Calculated properties

When a neutral S vacancy defect in GaIrS [Pmn2_1] (24-atom cell) is calculated with r2SCAN, the mean radial shift ⟨Δr⟩ of the defect's first neighbours (negative if inward) is 0.068 angstrom and the largest displacement of a host atom is 0.261 angstrom.
When a neutral K vacancy defect in CuH2K [C2/m] (32-atom cell) is calculated with r2SCAN, the mean radial shift ⟨Δr⟩ of the defect's first neighbours (negative if inward) is 0.025 angstrom and the largest displacement of a host atom is 0.575 angstrom.
When a neutral Sn vacancy defect in ordered Ta0.5Nb0.5Sn2 [I4/mcm] (24-atom cell) is calculated with r2SCAN (remark: doubtful: the result may have an error that comes from the set-up or the analysis), the mean radial shift ⟨Δr⟩ of the defect's first neighbours (negative if inward) is -0.009 angstrom.
When a neutral Ta vacancy defect (site 2 of 5) in ordered Ta1.25Nb0.75C [Cm] (36-atom cell) is calculated with r2SCAN, the mean radial shift ⟨Δr⟩ of the defect's first neighbours (negative if inward) is 0.083 angstrom and the largest displacement of a host atom is 0.092 angstrom.
When neutral antisite Mg on the Y sublattice in CMgScY2 [P4/mmm] (40-atom cell) is calculated with r2SCAN, the mean radial shift ⟨Δr⟩ of the defect's first neighbours (negative if inward) is 0.049 angstrom and the largest displacement of a host atom is 0.094 angstrom.
We ran PBEsol on a neutral Ba vacancy defect in Ba2MgO6U [Fm-3m] (40-atom cell) and found that its mean radial shift ⟨Δr⟩ of the defect's first neighbours (negative if inward) is 0.121 angstrom and its largest displacement of a host atom is 0.121 angstrom.
When a neutral Al vacancy defect in AlIrSc2 [P4/mmm] (32-atom cell) is calculated with r2SCAN, the mean radial shift ⟨Δr⟩ of the defect's first neighbours (negative if inward) is -0.035 angstrom and the largest displacement of a host atom is 0.099 angstrom.
We ran r2SCAN on a neutral Cr vacancy defect in CrMoSc2 [P4mm] (32-atom cell) and found that its mean radial shift ⟨Δr⟩ of the defect's first neighbours (negative if inward) is -0.009 angstrom and its largest displacement of a host atom is 0.107 angstrom.
When a neutral Ge vacancy defect in CaGeLi2 [Fm-3m] (64-atom cell) is calculated with r2SCAN, the mean radial shift ⟨Δr⟩ of the defect's first neighbours (negative if inward) is 0.045 angstrom and the largest displacement of a host atom is 0.113 angstrom.
We ran r2SCAN on a neutral Sc vacancy defect in ordered ScTe0.5Se0.5 [P-6m2] (36-atom cell) and found that its mean radial shift ⟨Δr⟩ of the defect's first neighbours (negative if inward) is -0.012 angstrom and its largest displacement of a host atom is 0.151 angstrom.
When a neutral Si vacancy defect in Ca3Ni4Si4 [I-43m] (33-atom cell) is calculated with r2SCAN, the mean radial shift ⟨Δr⟩ of the defect's first neighbours (negative if inward) is 0.284 angstrom and the largest displacement of a host atom is 0.552 angstrom.
We ran r2SCAN on neutral antisite Sb on the Sc sublattice in HfSbSc [P4/nmm] (24-atom cell) and found that its mean radial shift ⟨Δr⟩ of the defect's first neighbours (negative if inward) is 0.092 angstrom and its largest displacement of a host atom is 0.099 angstrom.
When neutral antisite Ni on the Fe sublattice (next to 3 Co, 4 Fe and 1 Ni) in CoFe6Ni [R-3m] (32-atom cell) is calculated with r2SCAN, the mean radial shift ⟨Δr⟩ of the defect's first neighbours (negative if inward) is -0.003 angstrom and the largest displacement of a host atom is 0.029 angstrom.
We ran r2SCAN on a neutral Sn vacancy in Ca3AuSn3Ge2 [P31m] (27-atom cell) (remark: doubtful: the result may have an error that comes from the set-up or the analysis) and found that its mean radial shift ⟨Δr⟩ of the defect's first neighbours (negative if inward) is 0.102 angstrom.
We ran r2SCAN on a neutral P vacancy defect in Al2InPSb2 [P3m1] (54-atom cell) and found that its mean radial shift ⟨Δr⟩ of the defect's first neighbours (negative if inward) is -0.494 angstrom and its largest displacement of a host atom is 2.502 angstrom.
We ran r2SCAN on neutral antisite Ru on the Al sublattice in AlRu4Ti3 [Pmmm] (32-atom cell) and found that its mean radial shift ⟨Δr⟩ of the defect's first neighbours (negative if inward) is 0.005 angstrom and its largest displacement of a host atom is 0.026 angstrom.
We ran r2SCAN on neutral antisite Na on the Tl sublattice in Cl6LiNa2Tl [R3] (40-atom cell) and found that its mean radial shift ⟨Δr⟩ of the defect's first neighbours (negative if inward) is 0.012 angstrom and its largest displacement of a host atom is 0.616 angstrom.
When a neutral O vacancy defect (site 2 of 6) in CsH3O6P2 [P-1] (24-atom cell) is calculated with HSE06, the mean radial shift ⟨Δr⟩ of the defect's first neighbours (negative if inward) is -1.046 angstrom and the largest displacement of a host atom is 1.065 angstrom.
We ran PBEsol on a neutral Pd vacancy in PtPdAuBi [F-43m] (32-atom cell) and found that its mean radial shift ⟨Δr⟩ of the defect's first neighbours (negative if inward) is -0.037 angstrom and its largest displacement of a host atom is 0.052 angstrom.
We ran r2SCAN on a neutral As vacancy defect (next to 4 In) in ordered In0.875Al0.125P0.5As0.5 [Cmm2] (32-atom cell) and found that its mean radial shift ⟨Δr⟩ of the defect's first neighbours (negative if inward) is -0.205 angstrom and its largest displacement of a host atom is 0.669 angstrom.
We ran PBEsol on neutral antisite Cu on the P sublattice (5-fold site) in copper diphosphide (CuP2) [P2_1/c] (24-atom cell) and found that its mean radial shift ⟨Δr⟩ of the defect's first neighbours (negative if inward) is 0.126 angstrom and its largest displacement of a host atom is 0.376 angstrom.
We ran HSE06 on neutral antisite Hf on the Ti sublattice in HfMgO7Ti2 [C2] (33-atom cell) and found that its mean radial shift ⟨Δr⟩ of the defect's first neighbours (negative if inward) is 0.111 angstrom and its largest displacement of a host atom is 0.797 angstrom.
We ran r2SCAN on neutral antisite Cu on the Sc sublattice in AlCu4Sc [F-43m] (24-atom cell) and found that its mean radial shift ⟨Δr⟩ of the defect's first neighbours (negative if inward) is -0.067 angstrom and its largest displacement of a host atom is 0.219 angstrom.
When a neutral Br vacancy defect (site 2 of 3) in sodium tetrabromogallate (NaGaBr4) [Pnma] (24-atom cell) is calculated with r2SCAN, the mean radial shift ⟨Δr⟩ of the defect's first neighbours (negative if inward) is -0.253 angstrom and the largest displacement of a host atom is 0.335 angstrom.
We ran r2SCAN+D3(BJ) on neutral antisite S on the Sn sublattice in Nb2S8SnZr [P3m1] (48-atom cell) and found that its mean radial shift ⟨Δr⟩ of the defect's first neighbours (negative if inward) is -0.088 angstrom and its largest displacement of a host atom is 0.091 angstrom.
We ran r2SCAN on a neutral S vacancy defect (site 2 of 6) in Hg5S6Zn [P3m1] (36-atom cell) and found that its mean radial shift ⟨Δr⟩ of the defect's first neighbours (negative if inward) is -0.192 angstrom and its largest displacement of a host atom is 0.937 angstrom.
We ran rVV10 on a neutral O vacancy (next to 1 U) in USb2O6 [C2/m] (36-atom cell) and found that its mean radial shift ⟨Δr⟩ of the defect's first neighbours (negative if inward) is 0.152 angstrom and its largest displacement of a host atom is 0.284 angstrom.
When neutral antisite Cs on the K sublattice in ordered Cs0.5K0.5MgSb [P4mm] (24-atom cell) is calculated with r2SCAN, the mean radial shift ⟨Δr⟩ of the defect's first neighbours (negative if inward) is 0.007 angstrom and the largest displacement of a host atom is 0.033 angstrom.
We ran r2SCAN on neutral antisite S on the Bi sublattice in BiClMnS2 [Pnma] (40-atom cell) (remark: not the ground state) and found that its mean radial shift ⟨Δr⟩ of the defect's first neighbours (negative if inward) is 0.163 angstrom and its largest displacement of a host atom is 1.041 angstrom.
We ran r2SCAN on a neutral Au vacancy (site 2 of 7) in SrPtAu11 [P-1] (26-atom cell) and found that its mean radial shift ⟨Δr⟩ of the defect's first neighbours (negative if inward) is -0.111 angstrom and its largest displacement of a host atom is 0.295 angstrom.
When a neutral Sc vacancy in Sc3IrO6 [R-3] (40-atom cell) is calculated with r2SCAN, the mean radial shift ⟨Δr⟩ of the defect's first neighbours (negative if inward) is 0.217 angstrom and the largest displacement of a host atom is 0.377 angstrom.
We ran r2SCAN on neutral antisite W on the Mo sublattice (next to 8 Mo) in Mo5W2 [I4/mmm] (35-atom cell) and found that its mean radial shift ⟨Δr⟩ of the defect's first neighbours (negative if inward) is 0.002 angstrom and its largest displacement of a host atom is 0.003 angstrom.